lithium iridium tin carbide (Li₃Ir₃SnC) (#146) by DFT (r2SCAN) → ΔEf -0.10 eV/atom
CsCuHfTe₂S (#63) by r2SCAN+rVV10 → ΔEf -1.09 eV/atom
BiAuF6 (C2/c) by DFT (r2SCAN) → ΔEf -1.86 eV/atom
lithium chromium fluoride (LiCr₂F₆) (#15) by r2SCAN+U → ΔEf -2.97 eV/atom
intermetallic Ni₅Ga₃ (#25) by DFT (r2SCAN) → ΔEf -0.30 eV/atom
VMnIr2 (P4/mmm) by DFT (r2SCAN) → ΔEf -0.52 eV/atom
SrP2 (P21/c) by DFT (r2SCAN) → ΔEf -0.95 eV/atom
cesium potassium gallium phosphide (Cs₂KGaP₂) (#72) by DFT (r2SCAN) → ΔEf -0.56 eV/atom
AlSi₂P₅ (#36) by DFT (r2SCAN) → ΔEf -0.17 eV/atom
strontium titanium oxide (Sr₇Ti₂O₁₁) (#139) by DFT (r2SCAN) → ΔEf -3.22 eV/atom
LaGdC4 (Cmmm) by DFT (r2SCAN) → ΔEf -0.28 eV/atom
rubidium sodium beryllium antimonide (RbNa₂Be₃Sb₃) (#189) by HSEsol → ΔEf -0.23 eV/atom
ReNi4Ir3 (P-4m2) by DFT (PBE) → ΔEf -0.08 eV/atom
rubidium sodium scandium fluoride (RbNa₂ScF₆) (#161) by DFT (r2SCAN) → ΔEf -3.52 eV/atom
KB₂F₇ (#5) by DFT (PBE) → ΔEf -2.93 eV/atom
thallium hafnium selenide (Tl₂HfSe₃) (#11) by DFT (PBE) → ΔEf -0.89 eV/atom
barium chromium uranium oxide (Ba₂CrUO₆) (#225) by r2SCAN+U → ΔEf -3.22 eV/atom
thallium silver cadmium selenide (TlAgCdSe₂) (#164) by r2SCAN+rVV10 → ΔEf -0.43 eV/atom
intermetallic Ba₃Ag₂AuBi₃ (#63), without spin polarization by DFT (r2SCAN) → ΔEf -0.84 eV/atom
strontium hafnium niobium oxide (Sr₂HfNbO₆) (#14) by DFT (r2SCAN) → ΔEf -3.33 eV/atom
LiLuO2 (Fd-3m) by DFT (r2SCAN) → ΔEf -3.08 eV/atom
intermetallic LaIr₂Be₂ (#139) by DFT (r2SCAN) → ΔEf -0.55 eV/atom
Na₂LiPS₄ (#111) by hybrid DFT (HSE06) → ΔEf -1.01 eV/atom
intermetallic SrDyRh₂ (#225) by DFT (PBE) → ΔEf -0.40 eV/atom
cesium potassium gold antimonide (CsK₂Au₃Sb₂) (#166) by DFT (r2SCAN) → ΔEf -0.57 eV/atom
Zn2MnO3 (Cm) by r2SCAN+U → ΔEf -1.78 eV/atom
lithium titanium oxide (Li₃Ti₄O₉) (#38) by DFT (r2SCAN) → ΔEf -3.01 eV/atom
GaSbO₄ (#109) by r2SCANh → ΔEf -1.81 eV/atom
potassium mercury arsenide (KHgAs) (#194) by r2SCAN+rVV10 → ΔEf -0.45 eV/atom
MnWF6 (R-3) by DFT (r2SCAN) → ΔEf -2.71 eV/atom
P₂SeS₂ (#96) by DFT (r2SCAN) → ΔEf -0.12 eV/atom
cesium cerium copper selenide (CsCeCuSe₃) (#63) by DFT (r2SCAN) → ΔEf -1.51 eV/atom